Calculated properties

r²SCAN run on Y₄InN₂S (P6̄m2) finished: magnitude of e²qQ/h at the N site = 0.093 MHz, highest zero-field quadrupole resonance frequency of the N nuclei = 0.070 MHz, EFG Vzz (S) = 2.82 ×10²¹ V/m², asymmetry parameter η of the S EFG tensor = 0.00, magnitude of e²qQ/h at the S site = 4.73 MHz, highest zero-field quadrupole resonance frequency of the S nuclei = 2.36 MHz
r²SCAN run on Ni-Ru-Ir-Al compound NiRu₂IrAl₄ (R3̄m) finished: magnitude of e²qQ/h at the Ru site = 5.90 MHz, highest zero-field quadrupole resonance frequency of the Ru nuclei = 1.77 MHz
r²SCAN+rVV10 run on strontium gadolinium copper telluride (SrGdCuTe₃) (Cmcm) finished: magnitude of e²qQ/h at the Gd site = 32.8 MHz, highest zero-field quadrupole resonance frequency of the Gd nuclei = 17.0 MHz, EFG Vzz (Cu) = 0.66 ×10²¹ V/m², asymmetry parameter η of the Cu EFG tensor = 0.95, magnitude of e²qQ/h at the Cu site = 3.50 MHz, highest zero-field quadrupole resonance frequency of the Cu nuclei = 1.99 MHz
r²SCAN run on Nb3InB2 (P63/mmc) finished: magnitude of e²qQ/h at the B site = 0.220 MHz, highest zero-field quadrupole resonance frequency of the B nuclei = 0.110 MHz